Computed values

CuCdAlS3(010) slab in Cm, no. 8, film 3.8 angstroms in thickness / vdW-DF2 / theoretical band-gap energy: 2.0 eV
LaYPdCu in F-43m, (110) surface, 10.0 Å film / GGA-PBEsol (remark: doubtful) / average DOS within approximately ±0.2 eV of the Fermi level: 0.775 states/eV per atom
CaCu3Ir4O12 in Im-3, no. 204, substitutional Au on the Cu site, 1 of 6 replaced / r²SCAN / average DOS within approximately ±0.4 eV of the Fermi level: 0.595 states/eV per atom
ordered Sn0.5Si0.5O2(010) slab in Cmmm, no. 65, film 12.9 angstroms in thickness / r²SCAN / electron affinity χ: 5.4 eV
ordered CoGe0.2Si0.8(101) slab in P4/m, no. 83, film 9.7 angstroms in thickness / DFT-LDA (remark: doubtful: it includes the strain energy of another functional's geometry) / surface energy σ: 2.0 J/m^2
AgCrTiS4 in P2/m, no. 10, substitutional Mg on the Ag site (site 1 of 2), 1 of 4 replaced / PBEsol+DMFT / largest paramagnetic-state d-shell local moment at long times: 2.885 μB / highest instantaneous on-site magnetic moment of the d electrons: 3.156 μB
Ta3W4Mo(110) slab in P4/mmm, no. 123, film 11.3 angstroms in thickness / GGA-PBEsol / theoretical band-gap energy: 0.0 eV
TaMoS3Se in P3m1, neutral S vacancy (site 6 of 6), 36-atom cell, from the pure elements / r2SCAN+D3(BJ) / E_f: 3.1 eV
MnNb2S6, neutral Nb vacancy in a sheet, 27-atom cell / MS0 (remark: not the ground state) / average DOS within approximately ±0.4 eV of the Fermi level: 0.191 states/eV per atom / spin polarization near E_F: 13.57 % / net spin magnetization integrated over the cell: 8.291 μB / max. atomic spin moment m_s: 3.075 μB
FeNi2O4 in Fd-3m, no. 227 / DFT-LDA (remark: doubtful) / average DOS within approximately ±0.4 eV of the Fermi level: 0.734 states/eV per atom / spin polarization near E_F: 1.51 % / max. atomic spin moment m_s: 2.722 μB
AgMnSe2(11-20) slab in P-3m1, no. 164, film 3.8 angstroms in thickness / r2SCAN+rVV10 / spin polarization near E_F: 93.60 % / max. atomic spin moment m_s: 4.031 μB
PdGaO2 in R-3m, no. 166 / HSE / theoretical band-gap energy: 0.0 eV
La3TaO7 in P-1, no. 2 / GGA-PBEsol / theoretical largest gap near E_F: 3.601 eV / theoretical electronic gap between occupied and empty levels: 3.601 eV [experiment: La3TaO7 (orthorhombic weberite, Cmcm): band gap = 4.6 eV]
Ti2Pd2InBi(110) slab in I-42d, no. 122, film 8.8 angstroms in thickness / r²SCAN / surface energy σ: 1.5 J/m^2
L10 VIr in P4/mmm, no. 123, substitutional Mo on the vanadium site, 1 of 16 replaced / r²SCAN / a: 2.739 Å / unit cell dimension c: 3.660 Å / ⟨d_NN⟩ (dopant site, 12-fold coordination): 2.693 Å / ΔV/V (per-atom volumes): 0.619 %
Cr3Si-type Mo3Si, substitutional Sr on the Mo site, 1 of 24 replaced / DFT-LDA / average DOS within approximately ±0.4 eV of the Fermi level: 0.518 states/eV per atom
KSrBr3 in Cmcm, no. 63, substitutional Se on the Br site (next to 2 K and 2 Sr), 1 of 18 replaced / rMGGAC / net spin magnetization integrated over the cell: 1 μB / max. atomic spin moment m_s: 0.529 μB
Mg5Sc6Al in Cmmm, Sn substituting for Mg (next to 6 Mg and 8 Sc), 1 in 15 / PET-OMat-S (machine-learned potential) / substitution energy: -1.6 eV
HfZr2Ru3(10-10) slab in P-3m1, no. 164, film 11.8 angstroms in thickness / HSE / average DOS within approximately ±0.2 eV of the Fermi level: 0.286 states/eV per atom
Mg2CoH5 in P4/nmm, no. 129 / r2SCANh / theoretical largest gap near E_F: 1.040 eV / theoretical electronic gap between occupied and empty levels: 1.040 eV [experiment: band gap = 2.0 eV (empty Mg p-states to valence band edge, X-ray absorption and emission)]
Nb2Ni9Cu in P4/mmm, no. 123, substitutional Au on the Cu site, 1 of 4 replaced / GGA-PBEsol / substitution energy: 0.2 eV
Mg2CoBr6 in P-31m, no. 162 / HSE / max. atomic spin moment m_s: 2.661 μB
Mg14GaSn in Amm2, neutral Mg vacancy (site 5 of 7), 32-atom cell / r²SCAN / avg. 1NN radial relaxation around the defect (+ outward, − inward): -0.040 Å / maximum host-atom displacement Δr_max: 0.100 Å
MgIrSn in P4/nmm, no. 129 / r²SCAN / C33: 169.1 GPa / C44: 17.43 GPa / polycrystalline Poisson's ratio ν (Hill average): 0.320
CoPtGe4 in R-3m, no. 166 / HSE / average DOS within approximately ±0.4 eV of the Fermi level: 0.222 states/eV per atom
Mg3HfMn2N6 in C2/m, no. 12 / SevenNet-l3i5 (machine-learned potential) (remark: not the ground state) / incompressibility: 207 GPa
V in Im-3m, (10-11) surface, 10.2 Å film / HISS / average DOS within approximately ±0.2 eV of the Fermi level: 1.035 states/eV per atom
Cd2Zn3STe4 in Cm, no. 8, neutral S vacancy, 40-atom host supercell, chemical potentials taken from the elemental phases / PBEsol+D3 (remark: doubtful: it includes the strain energy of another functional's geometry) / E_f: 3.1 eV
Tl2HgSe2 in Pbam, no. 55 / HISS / theoretical lowest direct bandgap: 1.657 eV
MgZn6Te7 in R3m, no. 160, neutral Zn vacancy (site 5 of 6), 42-atom host supercell, chemical potentials taken from the elemental phases / r²SCAN / E_f: 2.7 eV
fluorite-type SmH2(111) slab, film 9.4 angstroms in thickness / r²SCAN / average DOS within approximately ±0.2 eV of the Fermi level: 1.641 states/eV per atom / spin polarization near E_F: 95.76 % / max. atomic spin moment m_s: 5.476 μB
Mg3Hf2TiN6(100) slab in C2/m, no. 12, film 6.6 angstroms in thickness / HSEsol / theoretical band-gap energy: 1.8 eV